{"compound": "NbMo", "space_group": "P2/m", "method": "MACE-MPA-0 (machine-learned potential)", "shear modulus (Hill average) [GPa]": 65.91, "Young's modulus (Hill average) [GPa]": 181.6, "Poisson's ratio (Hill average)": 0.377, "longitudinal speed of sound in a polycrystal [km/s]": 6.002, "transverse speed of sound in a polycrystal [km/s]": 2.664, "elastic Debye temperature [K]": 348.9, "experiment": "Nb0.5Mo0.5 (alloy, bcc, Im-3m): Debye temperature = 380 K (calorimetric)"}
{"compound": "CrReO4", "space_group": "P-43m", "method": "MACE-MPA-0 (machine-learned potential)", "shear modulus (Hill average) [GPa]": 13.00, "Young's modulus (Hill average) [GPa]": 36.14, "elastic constant C11 [GPa]": 65.82, "elastic constant C12 [GPa]": 49.44, "elastic constant C44 [GPa]": 17.72, "Poisson's ratio (Hill average)": 0.390}